Computed values

an intermediate of the gas-phase protolysis Pt(MeCp)(CH3)3 + HCOOH → Pt(HCOO)(MeCp)(CH3)2 + CH4 (singlet, whose only reacting bonds are the old Pt-C and the new H-C) was studied in ωB97X-D3(BJ), where its H-C distance (bond that the reaction forms) equals 1.15 Å and its H-C Mayer bond order (bond that the reaction forms) equals 0.72.